Calculated properties

AgInCr4Se8 (F-43m), -0.75% biaxial strain in the (111) plane; GGA-PBEsol; volume 21 Å³/atom
Ga2Al3As4P (R3m, rhombohedral); GGA-PBE; volume 23 Å³/atom
Li2Ag2Sn2Sb3As (Fmm2, orthorhombic), -2.4% (100) biaxial strain; PET-OMat-S (machine-learned potential); volume 27 Å³/atom
HfZrTi2N4 (Cmmm, orthorhombic), +3% (001) biaxial strain; PET-OMAD-S (machine-learned potential); volume 11 Å³/atom